HSE12s gives a sheet of SnTeS4 (P2/m) (1 layer) a valence band maximum below the vacuum level of 6.28 eV. BEEF-vdW gives the (110) surface of BaZrF6 (Cmme) (6.3 Å film) a valence band maximum below the vacuum level of 8.40 eV. HISS+SOC predicts that orthorhombic LuBiO3(100) (Pnma) (film thickness 9.1 Å) has a valence band maximum below the vacuum level of 6.46 eV. PBEsol gives the (110) surface of ZrMoO4 (I41/amd) (7.0 Å film) a valence band maximum below the vacuum level of 3.56 eV. HISS+SOC predicts that orthorhombic In4GaP4Sb(010) (Imm2) (film thickness 8.4 Å) has a valence band maximum below the vacuum level of 5.13 eV. r2SCAN gives orthorhombic RbAuCdS2(001) (Pcca) (film thickness 13.9 Å) a valence band maximum below the vacuum level of 3.53 eV. TASK gives the (110) surface of Ba4Bi2S (C2/m) (8.9 Å film) a valence band maximum below the vacuum level of 2.61 eV. rVV10 predicts that a 2D sheet of orthorhombic SbAsTe3 (Pnma) (3 layers thick) has a valence band maximum below the vacuum level of 4.98 eV. HSE06 gives the (001) surface of VF3 (Pnma) (7.8 Å film) (remark: doubtful: the result may owe much to the strain of another method's geometry) a valence band maximum below the vacuum level of 8.11 eV. optB88-vdW gives monoclinic CsSnFBr2(010) (P2_1/m) (film thickness 10.9 Å) a valence band maximum below the vacuum level of 4.87 eV. r2SCAN predicts that tetragonal CdZn2SSe2(100) (I-4m2) (film thickness 8.0 Å) has a valence band maximum below the vacuum level of 5.88 eV. r2SCAN gives As substituting for P in a sheet of RhPCl2 (1 in 9) (remark: doubtful) a valence band maximum below the vacuum level of 7.32 eV. HSE12s gives a 2D sheet of monoclinic PVS4 (C2/m) (2 layers thick) (remark: doubtful) a valence band maximum below the vacuum level of 6.57 eV. TASK predicts that a 2D sheet of monoclinic W2Se3Te (P2/m) (1-layer slab) (remark: doubtful) has a valence band maximum below the vacuum level of 5.23 eV. HSE06 predicts that rhombohedral zinc germanium nitride(11-20) (R3m) (film thickness 9.6 Å) has a valence band maximum below the vacuum level of 6.00 eV. HSEsol predicts that the (110) surface of Rb2Cu2HfTe4 (C2/m) (11.9 Å film) has a valence band maximum below the vacuum level of 4.68 eV.